Simulation summary

Within r2SCAN+U, VNa2Si2O7 [#15] (element: Li) is found to have a mean lithium binding energy at interstitial sites of 2.13 eV, a V_avg for Li intercalation of 2.13 V, a relative volume change on filling with lithium of 4.7 %, a lithium uptake in atoms per formula unit of 1 and an energy of the Li-filled structure relative to competing phases of 58 meV/atom.
Within r2SCAN+U, Fe4As2O9 [P321] (element: Li) is found to have a mean lithium binding energy at interstitial sites of 2.21 eV, a V_avg for Li intercalation of 2.21 V, a relative volume change on filling with lithium of 3.8 %, a lithium uptake in atoms per formula unit of 1 and an energy of the Li-filled structure relative to competing phases of 68 meV/atom.
Within DFT (r2SCAN), β′-molybdenum trioxide [#14] (element: Li) is found to have a mean lithium binding energy at interstitial sites of 3.07 eV, a V_avg for Li intercalation of 3.07 V, a relative volume change on filling with lithium of -2.9 %, a lithium uptake in atoms per formula unit of 0.12 and an energy of the Li-filled structure relative to competing phases of 9 meV/atom.
Within r2SCAN+rVV10, In2VO4(AsO4) [Amm2] (element: Li) is found to have a mean lithium binding energy at interstitial sites of 1.74 eV, a V_avg for Li intercalation of 1.74 V, a relative volume change on filling with lithium of 1.2 %, a lithium uptake in atoms per formula unit of 1 and an energy of the Li-filled structure relative to competing phases of 104 meV/atom.
Within r2SCAN+U, KFeSi3O8 [P3] (element: Li) is found to have a mean lithium binding energy at interstitial sites of 2.22 eV, a V_avg for Li intercalation of 2.22 V, a relative volume change on filling with lithium of -1.6 %, a lithium uptake in atoms per formula unit of 1 and an energy of the Li-filled structure relative to competing phases of 47 meV/atom.
Fe2NiSi2O8 [#14] (element: Li) was studied in r2SCAN+U, where its mean lithium binding energy at interstitial sites equals 3.12 eV, its V_avg for Li intercalation equals 3.12 V, its relative volume change on filling with lithium equals 2.6 %, its lithium uptake in atoms per formula unit equals 1 and its energy of the Li-filled structure relative to competing phases equals 11 meV/atom.
Within DFT (r2SCAN), MoScMgNaO6 [#5] (element: Li) is found to have a mean lithium binding energy at interstitial sites of 2.26 eV, a V_avg for Li intercalation of 2.26 V, a relative volume change on filling with lithium of -4.7 %, a lithium uptake in atoms per formula unit of 1 and an energy of the Li-filled structure relative to competing phases of 142 meV/atom.
FeKSi4O10 [#18] (element: Li) was studied in r2SCAN+U, where its mean lithium binding energy at interstitial sites equals 2.79 eV, its V_avg for Li intercalation equals 2.79 V, its relative volume change on filling with lithium equals 5.0 % and its energy of the Li-filled structure relative to competing phases equals 25 meV/atom.